First-principles data

| Compound | System | Method | Remark | Result |
|---|---|---|---|---|
| bare W(110) slab | reaction Mo(CO)6 → Mo(CO)5* + CO* at a full inhibitor layer of trimethoxy(propyl)silane (bound by Si(nPr)(OMe)3 → SiC5H13O2* + CH2O* + ½ H2; 2.0 per nm²), surface cell area 1.48 nm², p = 10 Pa | transition-state theory on r²SCAN+rVV10 | not checked against measurements; a higher saddle may lie on the way; other bonds change too; the inhibitors move aside, over an unknown barrier; the product can fall back, so it assumes a further step that takes 1 s; with estimated vibrations | log10 of the net rate per site in s⁻¹ at 150 °C, for this reaction in the absence of competing ones 4.2; log10 of the net rate per site in s⁻¹ at 250 °C, for this reaction in the absence of competing ones 3.3; log10 of the net rate per site in s⁻¹ at 350 °C, for this reaction in the absence of competing ones 0.3 |
| bare Cu(111) | reaction HfCp(NMe2)3 → C11H22HfN3* + H* (by C-H scission; HfCp(NMe2)3 = (cyclopentadienyl)tris(dimethylamido)hafnium) at a full inhibitor layer of 2,2,6,6-tetramethyl-3,5-heptanedione (enol) (bound by Hthd → C11H19O2* + ½ H2; 1.3 per nm²), less one molecule per cell,, 1.48 nm² cell, gas at 10 Pa | transition-state theory on rev-vdW-DF2//r²SCAN+rVV10 | not checked against measurements; a product has no bond to the surface, and might desorb; assumes that the H is carried off; the inhibitors move aside, over an unknown barrier; with estimated vibrations | log10 of the net rate per site in s⁻¹ at 150 °C, for this reaction in the absence of competing ones 4.0; log10 of the net rate per site in s⁻¹ at 250 °C, for this reaction in the absence of competing ones 3.1; log10 of the net rate per site in s⁻¹ at 350 °C, for this reaction in the absence of competing ones 2.2 |
| amorphous SiO2 with 4.1 OH per nm² | reaction O-H* + BCl3 → O-BCl2* + HCl, 1.45 nm² cell, gas at 10 Pa | transition-state theory on r²SCAN+rVV10 | this method missed its lab check on sticking probabilities; one patch of a glass that a learned potential made; the slab has a lower form | log10 of the net rate per site in s⁻¹ at 150 °C, for this reaction in the absence of competing ones 4.4; log10 of the net rate per site in s⁻¹ at 250 °C, for this reaction in the absence of competing ones 4.3; log10 of the net rate per site in s⁻¹ at 350 °C, for this reaction in the absence of competing ones 4.0; log10 of the net rate per site in s⁻¹ at 450 °C, for this reaction in the absence of competing ones 3.6 |
| amorphous Al2O3 with 7.2 OH per nm² | reaction C3H7O* + H2 → iPrOH + H* at a full inhibitor layer of isopropanol (bound by iPrOH + OH* → C3H7O* + H2O; 3.6 per nm²), 1.11 nm² cell, gas at 10 Pa | transition-state theory on rev-vdW-DF2//r²SCAN+rVV10 | r2SCAN+rVV10 missed its lab check on layers' densities and losses; one patch of a glass that a learned potential made; the slab has a lower form | log10 of the net rate per site in s⁻¹ at 150 °C, for this reaction in the absence of competing ones -19.8; log10 of the net rate per site in s⁻¹ at 250 °C, for this reaction in the absence of competing ones -14.5; log10 of the net rate per site in s⁻¹ at 350 °C, for this reaction in the absence of competing ones -11.0; log10 of the net rate per site in s⁻¹ at 450 °C, for this reaction in the absence of competing ones -8.7 |
| amorphous Si$_3$N$_4$ with 4.3×10¹⁴ cm⁻² NH$_2$ and 4.3×10¹⁴ cm⁻² NH | reaction N-H* + MoCl5 → N-MoCl4* + HCl at a full inhibitor layer of dichlorodimethylsilane (bound by SiMe2Cl2 + H* → SiC2H6Cl* + HCl; 2.6 per nm²), surface cell area 1.16 nm², p = 10 Pa | transition-state theory on r²SCAN+rVV10 | not checked against measurements; from a constrained structure, not a true saddle; its edge-sharing tetrahedra may be unusually reactive; its electronic state is in doubt; one patch of a glass that a learned potential made; the slab has a lower form; with estimated vibrations | log10 of the net rate per site in s⁻¹ at 250 °C, for this reaction in the absence of competing ones -4.5; log10 of the net rate per site in s⁻¹ at 400 °C, for this reaction in the absence of competing ones -3.9; log10 of the net rate per site in s⁻¹ at 550 °C, for this reaction in the absence of competing ones -3.6 |
| a-HfO$_2$ (6.7 OH/nm²) | reaction O-H* + Hf(NMe2)4 → O-Hf(NMe2)3* + HNMe2 (Hf(NMe2)4 = tetrakis(dimethylamido)hafnium) at a full inhibitor layer of pyrrole (bound by pyrrole + OH* → C4H4N* + H2O; 3.3 per nm²), surface cell area 1.19 nm², p = 10 Pa | transition-state theory on rev-vdW-DF2//r²SCAN+rVV10 | not checked against measurements; an unconfirmed saddle; one patch of a glass that a learned potential made; with estimated vibrations | log10 of the net rate per site in s⁻¹ at 150 °C, for this reaction in the absence of competing ones -11.4; log10 of the net rate per site in s⁻¹ at 250 °C, for this reaction in the absence of competing ones -10.6; log10 of the net rate per site in s⁻¹ at 350 °C, for this reaction in the absence of competing ones -10.1 |
| H/O/TiN(111) with a full O layer on the next-layer N sites and an H:O ratio of 1:3, H sitting on O | reaction O-H* + MoO2Cl2 → O-MoOCl2(OH)*, surface cell area 0.93 nm², p = 10 Pa | transition-state theory on r²SCAN+rVV10 | this method missed its lab check on sticking probabilities; crowded by its periodic images; the adsorbed molecule is an ion; the product can fall back, so it assumes a further step that takes 1 s | log10 of the net rate per site in s⁻¹ at 150 °C, for this reaction in the absence of competing ones 2.4; log10 of the net rate per site in s⁻¹ at 250 °C, for this reaction in the absence of competing ones 0.6; log10 of the net rate per site in s⁻¹ at 350 °C, for this reaction in the absence of competing ones -1.6; log10 of the net rate per site in s⁻¹ at 450 °C, for this reaction in the absence of competing ones -3.3 |
| bare Ru(0001) | reaction [S]* + HfCl4 → Cl* + [S]HfCl3* at a full inhibitor layer of benzenethiol (bound by PhSH → C6H5* + S* + ½ H2; 1.9 per nm²), 1.57 nm² cell, gas at 10 Pa | transition-state theory on r²SCAN+rVV10 | not checked against measurements; an unconfirmed saddle; the product can fall back, so it assumes a further step that takes 1 s; the separated products may be too high; with estimated vibrations | log10 of the net rate per site in s⁻¹ at 150 °C, for this reaction in the absence of competing ones -11.2; log10 of the net rate per site in s⁻¹ at 250 °C, for this reaction in the absence of competing ones -11.6; log10 of the net rate per site in s⁻¹ at 350 °C, for this reaction in the absence of competing ones -11.8 |